First-principles data

PW91 gives C54 TiSi2 (space group Fddd) (+2.4% uniaxial strain along [010], other dimensions held) (remark: doubtful: the average over energy may be far from the value at the Fermi level itself, and can even change the other way) a DOS within ~0.2 eV of EF of 0.382 states/eV per atom. PET-OMAD-S (machine-learned potential) predicts that rhombohedral sodium bismuth sulfide (space group R-3m, rhombohedral) (-1% biaxial strain in the (0001) plane) has a strain energy Es of 1.327 meV per atom and an average in-plane normal stress (+ tensile, − compressive) of -0.910 GPa. HSE predicts that orthorhombic Sc2GaN3 (space group Immm, orthorhombic) (on the lattice of Sc2InN3) has a calculated lowest direct band-gap energy E_dir of 2.593 eV. rigid-ion Morse (force field) gives rhombohedral BaSrZr2O6 (space group R3m, rhombohedral) (remark: doubtful) a compression modulus of 181 GPa. GGA-PBEsol gives spinel copper(II) gallate (space group Fd-3m, cubic) (remark: not the ground state) a volume of 10.4 Å3/atom. GGA-PBEsol gives CaF2-type cobalt disilicide (+0.75% biaxial strain in the (001) plane) a DOS within ~0.2 eV of EF of 0.341 states/eV per atom, a Fermi-surface average of vF of 7.457 10⁵ m/s and a strain energy Es of 0.979 meV per atom. GGA-PBEsol gives orthorhombic VNb2TaO8 (space group Cmm2, orthorhombic) (-1% biaxial strain in the (001) plane) a magnetic moment of 0.27 Bohr magnetons per atom. GGA-PBEsol predicts that CoAg2 (space group P-3m1) (remark: not the ground state) has a magnetic moment of 0.55 Bohr magnetons per atom.